TaW3Ag in Cm, at 5 GPa | EAM (force field) | volume: 16.6 Å^3/atom
W4GeC3 in P-43m, no. 215 | WC | mean density of states in a window of roughly ±0.2 eV centred on EF: 0.461 states/eV per atom
ordered Zn0.5Hg0.5S in P-4m2, no. 115 | PBE+D4 | K0: 66 GPa
ZrTa2 in I4/mmm, +3% uniaxial strain along [001], other dimensions held | rSCAN | calculated electronic band gap: 0.00 eV
ordered Sc0.5Ga0.5N in R-3m, no. 166 | GW (G0W0 from PBE) | calculated electronic band gap: 2.61 eV
Hg2Mn6CN in P4/mmm, no. 123 | TPSS | mean density of states in a window of roughly ±0.2 eV centred on EF: 0.568 states/eV per atom | spin polarization near EF: -40.65 % | largest local magnetic moment (spin contribution): 3.252 μ_B
ZrHf4S2Se8 in P-3m1, no. 164, at 1.5 GPa | PBE+D3(BJ) | volume: 22.8 Å^3/atom
PtCuFe2B4 in Pm, no. 6 | MACE-MPA-0 (machine-learned potential) | enthalpy of formation: -0.07 eV/atom